Calculated properties

CaSrGe [F-43m, #216] / PET-OMat-S (machine-learned potential) / Hill-averaged shear modulus GH 18.76 GPa / modulus of elasticity (Hill average) 46.88 GPa / second-order elastic constant C11 70.43 GPa / second-order elastic constant C12 11.65 GPa / second-order elastic constant C44 13.77 GPa / ν_VRH 0.250